{"compound": "CuHgO2", "space_group": "P2_1/c, #14", "system": "start: HSE06", "method": "DFT (HSE06)", "HSE06 starting-point band gap for G0W0 [eV]": 2.53}